Computed values

Mg3Nb2O8 (C2/m), Cl substituting for O (next to 1 Nb), 1 in 16; GGA-PBEsol; energy of substitution: 3.15 eV
YIn6GaN8 (P-42m), Hg substituting for In (site 3 of 3), 1 in 12; r2SCAN+rVV10; energy of substitution: 3.47 eV
monoclinic MoSe7TeW3 (#6), sulfur-for-selenium substitution (site 5 of 7), site fraction 1/28; PET-OMat-S+D3(BJ) (machine-learned potential); energy of substitution: -0.56 eV
tetragonal Fe4Pd5 (#139), cobalt-for-iron substitution, site fraction 1/12; r2SCAN+rVV10 (remark: doubtful: it includes the strain energy of another functional's geometry); energy of substitution: -0.25 eV
BaSr2CaSe4 (P2/m), Te substituting for Se (next to 2 Ba, 1 Ca and 3 Sr), 1 in 16; GGA-PBEsol; energy of substitution: 0.88 eV
orthorhombic Cu2O4SnZn (#25), magnesium-for-copper substitution (site 1 of 2), site fraction 1/8; SevenNet-l3i5 (machine-learned potential) (remark: doubtful: it includes the strain energy of another functional's geometry); energy of substitution: -3.56 eV
O4SiZn2-II, calcium-for-zinc substitution, site fraction 1/8; HSE06; energy of substitution: -2.98 eV
tetragonal In5S8 (#119), cadmium-for-indium substitution (4-fold site), site fraction 1/10; PET-OMAD-S (machine-learned potential); energy of substitution: 1.19 eV
monoclinic Pd3Sr2 (#15), calcium-for-strontium substitution, site fraction 1/12; r2SCAN+rVV10 (remark: doubtful: it includes the strain energy of another functional's geometry); energy of substitution: -0.03 eV
SrRu2GeP (I4mm), Pd substituting for Ru, 1 in 10; optPBE-vdW (remark: doubtful: it includes the strain energy of another functional's geometry); energy of substitution: -0.30 eV
hexagonal CaIn2LaPt4 (#187), iron-for-platinum substitution (next to 3 Ca, 3 In, 1 La and 4 Pt), site fraction 1/16; HSE06 (remark: doubtful); energy of substitution: 1.87 eV
tetragonal Cu6PtRh (#123), palladium-for-rhodium substitution, site fraction 1/4; PET-OMat-S (machine-learned potential); energy of substitution: -0.61 eV
chalcopyrite CuGaTe2, lead-for-copper substitution, biaxial ε_∥ = +2% on (001), doping level 1/8; GGA-PBEsol (remark: doubtful); energy of substitution: 1.47 eV
LiNb3O8 (Cm), Na substituting for Li, 1 in 4; r²SCAN; energy of substitution: 0.48 eV
D019 Co3W, aluminum-for-tungsten substitution, site fraction 1/6; r²SCAN (remark: doubtful: it includes the strain energy of another functional's geometry); energy of substitution: -0.66 eV
rhombohedral Pt3SnSr2 (#166), barium-for-strontium substitution, site fraction 1/8; vdW-DF-C09; energy of substitution: 0.30 eV
tetragonal MnRh2S4 (#141), aluminum-for-rhodium substitution, site fraction 1/8; GGA-PBEsol; energy of substitution: -1.61 eV
Zr2Pt3Se10 (P-3m1), As substituting for Se (site 4 of 5), 1 in 30; PET-OMat-S (machine-learned potential) (remark: doubtful: it includes the strain energy of another functional's geometry); energy of substitution: 1.79 eV
Br6Ca2Pb, selenium-for-bromine substitution (next to 1 Ca and 2 Pb) in a sheet, site fraction 1/18; r2SCAN+rVV10 (remark: doubtful: it includes the strain energy of another functional's geometry); energy of substitution: 2.62 eV
hexagonal LiO, chromium-for-lithium substitution (site 1 of 2), site fraction 1/36; r2SCAN+rVV10; energy of substitution: 1.41 eV
tetragonal AlGa2In2Sb5 (#119), silicon-for-gallium substitution, site fraction 1/6; PET-OMAD-S+D3(BJ) (machine-learned potential); energy of substitution: 0.74 eV
tetragonal Ac3IO4 (#123), selenium-for-iodine substitution, site fraction 1/4; PET-OMat-S (machine-learned potential); energy of substitution: 1.10 eV
orthorhombic In3N6Sc2Y (#47), sulfur-for-nitrogen substitution (next to 4 In and 2 Sc), site fraction 1/24; GGA-PBEsol; energy of substitution: 0.34 eV
tetragonal Co3Ni4W (#139), manganese-for-cobalt substitution (next to 4 Co and 8 Ni), site fraction 1/12; r2SCAN+rVV10 (remark: doubtful: it includes the strain energy of another functional's geometry); energy of substitution: -0.59 eV
CaGeO3 wollastonite (P-1), Mn substituting for Ge (site 2 of 3), 1 in 6; revTPSS (remark: doubtful: it includes the strain energy of another functional's geometry); energy of substitution: 1.09 eV
monoclinic Ir4Ni (#12), manganese-for-iridium substitution, site fraction 1/24; PET-OMat-S (machine-learned potential); energy of substitution: -0.54 eV
tetragonal CoFeGe2Sc (#119), nickel-for-iron substitution, site fraction 1/5; r2SCAN+rVV10; energy of substitution: -1.05 eV
orthorhombic As2CoLaNi (#67), phosphorus-for-arsenic substitution (4-fold site), site fraction 1/12; GGA-PBEsol; energy of substitution: -0.61 eV
Y3Ag3SnSe8 (R-3m), Pt substituting for Ag, 1 in 6; GAM (remark: doubtful: it includes the strain energy of another functional's geometry); energy of substitution: 0.72 eV
cubic STeW (#216), bromine-for-sulfur substitution, site fraction 1/16; r2SCAN+D3(BJ)-ATM (remark: doubtful: the cells may differ in a second way, such as a distortion that only some of them made, so their differences needn't come from the stated change); energy of substitution: 0.92 eV
K2NiF4-type Ca2O4Si, gold-for-silicon substitution, site fraction 1/5; r2SCAN+D3(BJ) (remark: doubtful: it includes the strain energy of another functional's geometry); energy of substitution: 11.63 eV
tetragonal Co5Fe4 (#139), ruthenium-for-iron substitution, site fraction 1/12; GGA-PBEsol; energy of substitution: 0.97 eV